{"formula": "tetragonal Ba4Hf3O10", "sg": "I4/mmm", "case": "uniaxially strained by -2% along [001]", "xc": "PBEsol", "energy relative to the unstrained cell [meV/atom]": 4.868, "uniaxial stress, positive in tension [GPa]": -5.081}
{"formula": "Mg3Y3RhAgZn", "sg": "P-6", "xc": "LDA", "remark": "doubtful: it includes the strain energy of another functional's geometry", "formation energy [eV per atom]": -0.4}
{"formula": "RuNiCo4", "sg": "C2/m", "xc": "HSE06", "density of states within about 0.2 eV of the Fermi level [states/eV per atom]": 0.300, "spin polarisation near the Fermi level [%]": -34.57, "largest spin moment on one atom [μB]": 2.135}
{"formula": "tetragonal LiNa2AgO2", "sg": "I4/mmm", "xc": "r2SCAN", "volume [Å³ per atom]": 15}
{"formula": "monoclinic Ga2Se3", "case": "+2% [001] uniaxial strain, lateral dimensions fixed", "xc": "HSEsol", "computed band gap [eV]": 2.0, "experiment": "unstrained Ga2Se3 (β, Cc): band gap = 1.98 eV (300 K, indirect, optical absorption)"}
{"formula": "tetragonal Ti4TaC5", "sg": "I4/m", "xc": "PET-OMAD-S (machine-learned potential)", "formation energy [eV per atom]": -0.9}
{"formula": "triclinic C6H14N4O4Te2", "sg": "P-1", "case": "at 2 GPa", "xc": "DD-RSH-CAM", "computed smallest direct gap [eV]": 3.694}
{"formula": "orthorhombic Si3CGe2", "sg": "Imm2", "case": "at 6 GPa", "xc": "r2SCAN", "lattice constant a [Å]": 3.539, "lattice constant b [Å]": 10.77, "lattice constant c [Å]": 5.074, "density [g/cm³]": 4.150, "mean distance to the nearest neighbour [Å]": 2.047}
{"formula": "tetragonal La2Ni4InSi3", "sg": "P-4m2", "xc": "r2SCAN", "formation energy [eV per atom]": -0.7}
{"formula": "TiZnAl", "sg": "P63/mmc", "case": "-2% uniaxial strain along [1-100]", "xc": "r2SCAN", "volume [Å³ per atom]": 15}
{"formula": "tetragonal NiPtAuZn", "sg": "P4/mmm", "case": "spin-polarized, FM", "xc": "LDA", "density of states within about 0.4 eV of the Fermi level [states/eV per atom]": 0.975, "largest spin moment on one atom [μB]": 0.000}
{"formula": "orthorhombic TiWNiSi3", "sg": "Amm2", "xc": "r2SCAN", "density of states within about 0.2 eV of the Fermi level [states/eV per atom]": 0.467}
{"formula": "trigonal TiWAl10", "sg": "P312", "xc": "r2SCAN", "density of states within about 0.4 eV of the Fermi level [states/eV per atom]": 0.372, "spin polarisation near the Fermi level [%]": -22.21}
{"formula": "tetragonal CdRuNi2C", "sg": "P4/mmm", "xc": "r2SCAN", "elastic constant C33 [GPa]": 485.1, "elastic constant C44 [GPa]": 84.98, "Poisson's ratio (Hill average)": 0.309, "longitudinal speed of sound in a polycrystal [km/s]": 6.030, "transverse speed of sound in a polycrystal [km/s]": 3.172, "elastic Debye temperature [K]": 461.2}
{"formula": "tetragonal Ni3Cu5", "sg": "P4mm", "xc": "rev-vdW-DF2", "remark": "doubtful: it includes the strain energy of another functional's geometry", "formation energy [eV per atom]": 0.0}
{"formula": "monoclinic Ru4NiAl5", "sg": "C2/m", "xc": "r2SCAN", "density of states within about 0.2 eV of the Fermi level [states/eV per atom]": 0.434, "shear modulus (Hill average) [GPa]": 121.3, "Young's modulus (Hill average) [GPa]": 305.5, "Poisson's ratio (Hill average)": 0.259, "longitudinal speed of sound in a polycrystal [km/s]": 6.980, "transverse speed of sound in a polycrystal [km/s]": 3.981}
{"formula": "orthorhombic CsAuS", "sg": "Cmcm", "xc": "PBEsol", "elastic Debye temperature [K]": 105.2}
{"formula": "tetragonal TaWFe2Co8", "sg": "P-4m2", "xc": "r2SCAN", "computed band gap [eV]": 0.0}
{"formula": "trigonal Ga2Al4Sb3As3", "sg": "P3m1", "xc": "r2SCAN", "hole mass (harmonic mean over directions) [m_e]": 0.200, "shear modulus (Hill average) [GPa]": 37.71, "Young's modulus (Hill average) [GPa]": 94.41, "elastic constant C11 [GPa]": 118.3, "elastic constant C12 [GPa]": 40.50}
{"formula": "AgTl5", "sg": "P4/mmm", "xc": "PBEsol", "volume [Å³ per atom]": 26}
{"formula": "CH4N2Se", "sg": "P4/nmm", "case": "at 1 GPa", "xc": "rev-vdW-DF2", "electron effective mass [electron masses]": 0.79}
{"formula": "cubic Ca8Co", "sg": "Fm-3m", "case": "uniaxially strained by +0.75% along [110]", "xc": "HSE12s", "remark": "doubtful", "density of states within about 0.2 eV of the Fermi level [states/eV per atom]": 0.614}
{"formula": "tetragonal Sn2TiO4", "sg": "P4_2/mbc", "case": "uniaxially strained by +3% along [110]", "xc": "PET-OMAD-S (machine-learned potential)", "volume [Å³ per atom]": 15}
{"formula": "monoclinic C2H2N6O4", "sg": "P2_1/c", "case": "at 3 GPa", "xc": "HSE06+D3(BJ)", "computed band gap [eV]": 4.8}